Calculated properties

Within r2SCAN, tetragonal Sc2ZrZn (P4/mmm) is found to have a unscreened plasma energy of free electrons of 2.71 eV, a least unscreened plasma energy over polarisations of 2.35 eV, a lowest plasmon of 14.11 eV, a sunlight absorbed by an opaque piece of 42 %, a daylight through a 10 nm film of 27 % and a width of hyperbolic range of 0.00 eV.

Within r2SCAN, Sr2Ag3InSn4 (P-4m2) is found to have a unscreened plasma energy of free electrons of 4.41 eV, a least unscreened plasma energy over polarisations of 1.65 eV, a lowest plasmon of 11.65 eV, a sunlight absorbed by an opaque piece of 43 %, a daylight through a 10 nm film of 23 % and a width of hyperbolic range of 0.07 eV.

Within r2SCAN, tetragonal Sr3Zn2Ga (P4/mmm) is found to have a unscreened plasma energy of free electrons of 4.58 eV, a least unscreened plasma energy over polarisations of 4.07 eV, a lowest plasmon of 10.39 eV, a plasmonic quality −ε1/ε2 at 633 nm of 0.70, a sunlight absorbed by an opaque piece of 32 % and a daylight through a 10 nm film of 38 %.

D03 YMg3 was studied in r2SCAN, where its unscreened plasma energy of free electrons equals 4.67 eV, its lowest plasmon equals 11.26 eV, its plasmonic quality −ε1/ε2 at 633 nm equals 0.13, its sunlight absorbed by an opaque piece equals 39 %, its daylight through a 10 nm film equals 24 % and its mean interband ε2 from 800 to 2500 nm equals 27.